Computed values

Formula	Symmetry	System	Method	Remark	Energy of substitution [eV]
tetragonal Sc3AuIn2	P4/mmm, No. 123	Zn(In), substitution level 1/8	WC	doubtful: it includes the strain energy of another functional's geometry	0.32
B2 IrAl	Pm-3m	V substituting for Ir, 1 in 16	AM05	doubtful: it includes the strain energy of another functional's geometry	1.47
tetragonal KFeO2	I-42d, No. 122	Co(Fe), substitution level 1/8	r2SCAN	-	1.32
HfZrZn4	F-43m	Ga substituting for Zn, 1 in 16	PBEsol	-	-0.56
tetragonal Nb2Fe	I4/mcm, No. 140	Mn(Fe), substitution level 1/8	PBEsol	-	0.36
orthorhombic K2P3	Fddd, No. 70	Ba(K) (8-fold site), substitution level 1/16	WC	doubtful: it includes the strain energy of another functional's geometry	-0.67
orthorhombic HfTi4Mo3Si8	Pmm2, No. 25	As(Si) (site 2 of 4), substitution level 1/16	WC	doubtful: it includes the strain energy of another functional's geometry	0.36
hexagonal BaIrGa2	P63/mmc, No. 194	Pb(Ga), substitution level 1/16	vdW-DF3-opt2	-	0.68
alpha-Li2IrO3	-	Hf(Ir), substitution level 1/6	r2SCAN+D3(BJ)-ATM	-	-7.98
rhombohedral Na3CrH6	R-3, No. 148	Mn(Cr), substitution level 1/7	r2SCAN+rVV10	-	0.51
palmierite-type Ba3Nb2O8	R-3m, No. 166	Sr(Ba) (4-fold site), substitution level 1/6	r2SCAN	-	0.17
cubic Pt3Al	-	Cr(Al), substitution level 1/8	MACE-MPA-0 (machine-learned potential)	-	1.75